Relaxed structures from a DFT study of these cases:
- interstitial C in Cu (Fm-3m)
- interstitial C next to a vacancy of Cu in Cu (Fm-3m)

They can include metastable forms and reference structures, such as a clean host or a free molecule. Learned potentials proposed many of the starting structures, and made any amorphous part.

A periodic cell (1 C and 216 Cu atoms), relaxed in r2SCAN:
217
Lattice="0 10.7276 10.7276 10.7276 0 10.7276 10.7276 10.7276 0" pbc="T T T"
C 1.788 1.788 1.788
Cu 7.158 5.369 1.788
Cu 8.935 7.145 1.788
Cu 5.369 7.158 1.788
Cu 7.145 8.935 1.788
Cu 3.6 3.6 3.6
Cu 7.159 3.582 3.582
Cu 5.372 5.372 3.58
Cu 8.94 5.364 3.578
Cu 10.722 7.144 3.582
Cu 3.582 7.159 3.582
Cu 7.152 7.152 3.579
Cu 5.364 8.94 3.578
Cu 8.931 8.931 3.58
Cu 7.144 10.722 3.582
Cu 10.704 10.704 3.6
Cu 12.516 12.516 3.694
Cu 7.158 1.788 5.369
Cu 5.372 3.58 5.372
Cu 8.94 3.578 5.364
Cu 3.58 5.372 5.372
Cu 7.154 5.367 5.367
Cu 10.726 5.364 5.364
Cu 8.937 7.15 5.367
Cu 12.516 7.145 5.369
Cu 1.788 7.158 5.369
Cu 5.367 7.154 5.367
Cu 3.578 8.94 5.364
Cu 7.15 8.937 5.367
Cu 10.724 8.931 5.372
Cu 5.364 10.726 5.364
Cu 8.931 10.724 5.372
Cu 12.516 10.71 5.39
Cu 7.145 12.516 5.369
Cu 10.71 12.516 5.39
Cu 14.321 12.516 5.39
Cu 12.516 14.321 5.39
Cu 8.935 1.788 7.145
Cu 10.722 3.582 7.144
Cu 8.937 5.367 7.15
Cu 12.516 5.369 7.145
Cu 1.788 8.935 7.145
Cu 5.367 8.937 7.15
Cu 3.582 10.722 7.144
Cu 5.369 12.516 7.145
Cu 5.369 1.788 7.158
Cu 3.582 3.582 7.159
Cu 7.152 3.579 7.152
Cu 1.788 5.369 7.158
Cu 5.367 5.367 7.154
Cu 3.579 7.152 7.152
Cu 7.152 7.152 7.152
Cu 10.725 7.152 7.152
Cu 8.937 8.937 7.154
Cu 12.516 8.935 7.158
Cu 7.152 10.725 7.152
Cu 10.722 10.722 7.159
Cu 14.309 10.722 7.159
Cu 8.935 12.516 7.158
Cu 12.516 12.516 7.152
Cu 10.722 14.309 7.159
Cu 7.145 1.788 8.935
Cu 5.364 3.578 8.94
Cu 8.931 3.58 8.931
Cu 3.578 5.364 8.94
Cu 7.15 5.367 8.937
Cu 10.724 5.372 8.931
Cu 1.788 7.145 8.935
Cu 5.367 7.15 8.937
Cu 8.937 7.154 8.937
Cu 12.516 7.158 8.935
Cu 3.58 8.931 8.931
Cu 7.154 8.937 8.937
Cu 10.726 8.94 8.94
Cu 14.305 8.94 8.94
Cu 5.372 10.724 8.931
Cu 8.94 10.726 8.94
Cu 12.516 10.727 8.939
Cu 16.091 10.726 8.94
Cu 7.158 12.516 8.935
Cu 10.727 12.516 8.939
Cu 14.304 12.516 8.939
Cu 8.94 14.305 8.94
Cu 12.516 14.304 8.939
Cu 10.726 16.091 8.94
Cu 7.144 3.582 10.722
Cu 10.704 3.6 10.704
Cu 5.364 5.364 10.726
Cu 8.931 5.372 10.724
Cu 12.516 5.39 10.71
Cu 3.582 7.144 10.722
Cu 7.152 7.152 10.725
Cu 10.722 7.159 10.722
Cu 14.309 7.159 10.722
Cu 5.372 8.931 10.724
Cu 8.94 8.94 10.726
Cu 12.516 8.939 10.727
Cu 16.091 8.94 10.726
Cu 3.6 10.704 10.704
Cu 7.159 10.722 10.722
Cu 10.728 10.728 10.728
Cu 14.303 10.728 10.728
Cu 17.872 10.722 10.722
Cu 5.39 12.516 10.71
Cu 8.939 12.516 10.727
Cu 12.516 12.516 10.728
Cu 16.092 12.516 10.727
Cu 19.641 12.516 10.71
Cu 7.159 14.309 10.722
Cu 10.728 14.303 10.728
Cu 14.303 14.303 10.728
Cu 8.94 16.091 10.726
Cu 12.516 16.092 10.727
Cu 10.722 17.872 10.722
Cu 12.516 19.641 10.71
Cu 12.516 3.694 12.516
Cu 7.145 5.369 12.516
Cu 10.71 5.39 12.516
Cu 14.321 5.39 12.516
Cu 5.369 7.145 12.516
Cu 8.935 7.158 12.516
Cu 12.516 7.152 12.516
Cu 7.158 8.935 12.516
Cu 10.727 8.939 12.516
Cu 14.304 8.939 12.516
Cu 5.39 10.71 12.516
Cu 8.939 10.727 12.516
Cu 12.516 10.728 12.516
Cu 16.092 10.727 12.516
Cu 19.641 10.71 12.516
Cu 3.694 12.516 12.516
Cu 7.152 12.516 12.516
Cu 10.728 12.516 12.516
Cu 14.303 12.516 12.516
Cu 17.879 12.516 12.516
Cu 21.337 12.516 12.516
Cu 5.39 14.321 12.516
Cu 8.939 14.304 12.516
Cu 12.516 14.303 12.516
Cu 16.092 14.304 12.516
Cu 19.641 14.321 12.516
Cu 10.727 16.092 12.516
Cu 14.304 16.092 12.516
Cu 12.516 17.879 12.516
Cu 10.71 19.641 12.516
Cu 14.321 19.641 12.516
Cu 12.516 21.337 12.516
Cu 12.516 5.39 14.321
Cu 10.722 7.159 14.309
Cu 8.94 8.94 14.305
Cu 12.516 8.939 14.304
Cu 7.159 10.722 14.309
Cu 10.728 10.728 14.303
Cu 14.303 10.728 14.303
Cu 5.39 12.516 14.321
Cu 8.939 12.516 14.304
Cu 12.516 12.516 14.303
Cu 16.092 12.516 14.304
Cu 19.641 12.516 14.321
Cu 10.728 14.303 14.303
Cu 14.303 14.303 14.303
Cu 17.872 14.309 14.309
Cu 21.432 14.327 14.327
Cu 12.516 16.092 14.304
Cu 16.091 16.091 14.305
Cu 19.659 16.1 14.307
Cu 14.309 17.872 14.309
Cu 17.879 17.879 14.306
Cu 12.516 19.641 14.321
Cu 16.1 19.659 14.307
Cu 14.327 21.432 14.327
Cu 10.726 8.94 16.091
Cu 8.94 10.726 16.091
Cu 12.516 10.727 16.092
Cu 10.727 12.516 16.092
Cu 14.304 12.516 16.092
Cu 12.516 14.304 16.092
Cu 16.091 14.305 16.091
Cu 19.659 14.307 16.1
Cu 14.305 16.091 16.091
Cu 17.877 16.094 16.094
Cu 21.451 16.1 16.1
Cu 16.094 17.877 16.094
Cu 19.665 17.881 16.094
Cu 14.307 19.659 16.1
Cu 17.881 19.665 16.094
Cu 16.1 21.451 16.1
Cu 10.722 10.722 17.872
Cu 12.516 12.516 17.879
Cu 14.309 14.309 17.872
Cu 17.879 14.306 17.879
Cu 16.094 16.094 17.877
Cu 19.665 16.094 17.881
Cu 14.306 17.879 17.879
Cu 17.879 17.879 17.879
Cu 21.452 17.879 17.879
Cu 16.094 19.665 17.881
Cu 19.665 19.665 17.877
Cu 17.879 21.452 17.879
Cu 12.516 10.71 19.641
Cu 10.71 12.516 19.641
Cu 14.321 12.516 19.641
Cu 12.516 14.321 19.641
Cu 16.1 14.307 19.659
Cu 14.307 16.1 19.659
Cu 17.881 16.094 19.665
Cu 16.094 17.881 19.665
Cu 19.665 17.877 19.665
Cu 17.877 19.665 19.665
Cu 21.451 19.659 19.659
Cu 19.659 21.451 19.659
Cu 12.516 12.516 21.337
Cu 14.327 14.327 21.432
Cu 21.432 21.432 21.432
Cu 16.1 16.1 21.451
Cu 17.879 17.879 21.452
Cu 19.659 19.659 21.451

A periodic cell (1 C and 215 Cu atoms), relaxed in r2SCAN:
216
Lattice="0 10.7276 10.7276 10.7276 0 10.7276 10.7276 10.7276 0" pbc="T T T"
Cu 7.153 7.152 0
Cu 1.808 3.587 1.808
Cu 5.371 3.581 1.792
Cu 3.582 5.367 1.789
Cu 7.156 5.368 1.788
Cu 5.367 7.154 1.788
Cu 8.944 7.159 1.784
Cu 7.155 8.942 1.784
Cu 8.943 10.712 1.785
Cu 10.728 12.495 1.875
Cu 3.583 3.576 3.583
Cu 7.152 3.578 3.576
Cu 1.789 5.367 3.582
Cu 5.367 5.368 3.577
Cu 8.94 5.368 3.571
Cu 3.577 7.152 3.577
Cu 7.154 7.155 3.574
Cu 10.728 7.152 3.575
Cu 5.364 8.937 3.576
Cu 8.943 8.942 3.572
Cu 12.512 8.942 3.572
Cu 7.148 10.725 3.579
Cu 10.728 10.709 3.594
Cu 8.929 12.511 3.596
Cu 12.526 12.511 3.596
Cu 10.728 14.31 3.596
Cu 1.792 3.581 5.371
Cu 5.364 3.578 5.364
Cu 8.935 3.581 5.356
Cu 3.577 5.368 5.367
Cu 7.151 5.368 5.361
Cu 1.788 7.154 5.367
Cu 5.364 7.153 5.364
Cu 8.94 7.154 5.361
Cu 12.516 7.154 5.361
Cu 3.576 8.937 5.364
Cu 7.152 8.937 5.364
Cu 10.728 8.934 5.372
Cu 5.364 10.722 5.364
Cu 8.936 10.72 5.373
Cu 12.519 10.72 5.373
Cu 7.149 12.513 5.369
Cu 10.728 12.512 5.366
Cu 14.307 12.513 5.369
Cu 8.935 14.308 5.371
Cu 10.728 16.096 5.371
Cu 7.145 3.576 7.145
Cu 8.938 5.367 7.145
Cu 3.579 10.725 7.148
Cu 5.369 12.513 7.149
Cu 16.087 12.513 7.149
Cu 3.576 3.578 7.152
Cu 1.788 5.368 7.156
Cu 5.361 5.368 7.151
Cu 0 7.152 7.153
Cu 3.574 7.155 7.154
Cu 7.151 7.152 7.151
Cu 10.728 7.15 7.152
Cu 1.784 8.942 7.155
Cu 5.364 8.937 7.152
Cu 8.939 8.935 7.155
Cu 12.516 8.935 7.155
Cu 7.153 10.723 7.153
Cu 10.728 10.725 7.153
Cu 14.302 10.723 7.153
Cu 8.939 12.515 7.152
Cu 12.516 12.515 7.152
Cu 7.152 14.306 7.152
Cu 10.728 14.303 7.151
Cu 8.94 16.096 7.156
Cu 5.356 3.581 8.935
Cu 8.92 3.587 8.92
Cu 3.571 5.368 8.94
Cu 7.145 5.367 8.938
Cu 10.728 5.364 8.936
Cu 8.938 7.149 8.938
Cu 12.517 7.149 8.938
Cu 1.784 7.159 8.944
Cu 5.361 7.154 8.94
Cu 16.095 7.154 8.94
Cu 3.572 8.942 8.943
Cu 7.155 8.935 8.939
Cu 10.728 8.936 8.941
Cu 14.3 8.935 8.939
Cu 17.883 8.942 8.943
Cu 1.785 10.712 8.943
Cu 5.373 10.72 8.936
Cu 8.941 10.726 8.941
Cu 12.515 10.726 8.941
Cu 16.082 10.72 8.936
Cu 3.596 12.511 8.929
Cu 7.152 12.515 8.939
Cu 10.728 12.515 8.941
Cu 14.303 12.515 8.939
Cu 17.859 12.511 8.929
Cu 5.371 14.308 8.935
Cu 8.94 14.302 8.94
Cu 12.515 14.302 8.94
Cu 7.156 16.096 8.94
Cu 10.728 16.091 8.942
Cu 8.944 17.886 8.944
Cu 10.728 19.675 8.953
C 10.728 1.559 10.728
Cu 10.728 3.594 10.728
Cu 8.936 5.364 10.728
Cu 12.52 5.364 10.728
Cu 10.728 7.146 10.728
Cu 3.575 7.152 10.728
Cu 7.152 7.15 10.728
Cu 14.303 7.15 10.728
Cu 5.372 8.934 10.728
Cu 8.941 8.936 10.728
Cu 12.515 8.936 10.728
Cu 16.083 8.934 10.728
Cu 3.594 10.709 10.728
Cu 7.153 10.725 10.728
Cu 10.728 10.727 10.728
Cu 14.302 10.725 10.728
Cu 17.861 10.709 10.728
Cu 1.875 12.495 10.728
Cu 5.366 12.512 10.728
Cu 8.941 12.515 10.728
Cu 12.515 12.515 10.728
Cu 16.09 12.512 10.728
Cu 19.58 12.495 10.728
Cu 3.596 14.31 10.728
Cu 7.151 14.303 10.728
Cu 10.728 14.301 10.728
Cu 14.304 14.303 10.728
Cu 17.859 14.31 10.728
Cu 5.371 16.096 10.728
Cu 8.942 16.091 10.728
Cu 12.514 16.091 10.728
Cu 16.084 16.096 10.728
Cu 10.728 17.892 10.728
Cu 8.953 19.675 10.728
Cu 12.502 19.675 10.728
Cu 10.728 5.364 12.52
Cu 8.938 7.149 12.517
Cu 12.517 7.149 12.517
Cu 5.361 7.154 12.516
Cu 3.572 8.942 12.512
Cu 7.155 8.935 12.516
Cu 10.728 8.936 12.515
Cu 14.3 8.935 12.516
Cu 5.373 10.72 12.519
Cu 8.941 10.726 12.515
Cu 12.515 10.726 12.515
Cu 16.082 10.72 12.519
Cu 3.596 12.511 12.526
Cu 7.152 12.515 12.516
Cu 10.728 12.515 12.515
Cu 14.303 12.515 12.516
Cu 17.859 12.511 12.526
Cu 8.94 14.302 12.515
Cu 12.515 14.302 12.515
Cu 16.084 14.308 12.52
Cu 19.647 14.315 12.535
Cu 10.728 16.091 12.514
Cu 14.299 16.096 12.515
Cu 17.873 16.095 12.517
Cu 12.512 17.886 12.512
Cu 10.728 19.675 12.502
Cu 12.512 21.44 12.512
Cu 10.728 7.15 14.303
Cu 8.939 8.935 14.3
Cu 12.516 8.935 14.3
Cu 7.153 10.723 14.302
Cu 10.728 10.725 14.302
Cu 14.302 10.723 14.302
Cu 5.369 12.513 14.307
Cu 8.939 12.515 14.303
Cu 12.516 12.515 14.303
Cu 16.087 12.513 14.307
Cu 10.728 14.303 14.304
Cu 14.303 14.306 14.303
Cu 17.872 14.304 14.31
Cu 12.515 16.096 14.299
Cu 16.089 16.095 14.305
Cu 19.666 16.095 14.31
Cu 14.301 17.882 14.301
Cu 17.878 17.879 14.305
Cu 16.091 19.664 14.303
Cu 14.307 21.452 14.307
Cu 8.94 7.154 16.095
Cu 10.728 8.934 16.083
Cu 8.936 10.72 16.082
Cu 12.519 10.72 16.082
Cu 7.149 12.513 16.087
Cu 10.728 12.512 16.09
Cu 14.307 12.513 16.087
Cu 12.52 14.308 16.084
Cu 16.091 14.306 16.091
Cu 10.728 16.096 16.084
Cu 14.305 16.095 16.089
Cu 17.878 16.095 16.094
Cu 16.091 17.881 16.091
Cu 14.303 19.664 16.091
Cu 17.88 19.664 16.092
Cu 16.091 21.45 16.091
Cu 8.943 8.942 17.883
Cu 10.728 10.709 17.861
Cu 8.929 12.511 17.859
Cu 12.526 12.511 17.859
Cu 10.728 14.31 17.859
Cu 14.31 14.304 17.872
Cu 12.517 16.095 17.873
Cu 16.094 16.095 17.878
Cu 14.305 17.879 17.878
Cu 17.882 17.882 17.882
Cu 16.092 19.664 17.88
Cu 17.876 21.452 17.876
Cu 10.728 12.495 19.58
Cu 12.535 14.315 19.647
Cu 14.31 16.095 19.666
Cu 19.67 21.44 19.67
